We ran harmonic transition-state theory on r²SCAN+rVV10//rev-vdW-DF2 on CH2CH* dissociation to CH2C* + H* on Ni-terminated δ-Ni2Si(100) (cell axes ordered b < a < c) (remark: the same calculation in rev-vdW-DF2 missed its lab check on barriers) and found that its log₁₀ of the forward rate constant k_f (s⁻¹) at 200 °C is 5.5, its log₁₀ of the forward rate constant k_f (s⁻¹) at 300 °C is 6.9, its log₁₀ of the forward rate constant k_f (s⁻¹) at 400 °C is 7.9 and its log10 k_b (s⁻¹ per site, unit coverages) at 300 °C is 7.6.
We ran LC-ωPBE-D3(BJ)/SMD//B3LYP-D4 on the aqueous oxidation of the Si-Si bond of Si(OH)-Si across the dimer of a nine-atom cage cut from Si(100) and capped with H (a cluster model of silicon) by HO2⁻ (1 M etchant, +3 explicit H2O, multi-step oxidation) (remark: this method missed its lab check) and found that its Gibbs free energy of activation ΔG‡ at 25 °C for the greatest climb from the reactants or any previously reached minimum is 55.1 kJ mol⁻¹ and its common logarithm of the transition-state theory (TST) rate per bond per second in 1 molar etchant at 25 °C is 3.1.
We ran ωB97X-D3(BJ) on the gas-phase ligand-exchange reaction MoO2Br2 + SiH2Cl2 → MoO2BrCl + SiH2BrCl and found that its length of the reacting Mo–Br bond in the first reactant is 2.38 Å, its MBO(Mo–Br) for the reacting bond in the first reactant is 1.03, its Hirshfeld charge of Mo in the first reactant is 0.83 e, its internuclear distance of the reacting Si–Cl bond in the second reactant is 2.04 Å, its Mayer bond order of the reacting Si-Cl bond in the second reactant is 1.18 and its q_Hirshfeld(Si) in reactant 2 is 0.35 e.
We ran ωB97M-V//ωB97X-D3(BJ) on the gas-phase dissociation SeCl(NCO)⁺ → SeCl⁺ + NCO (remark: not checked against measurements) and found that its dissociation energy (T = 0 K) is 2.77 eV.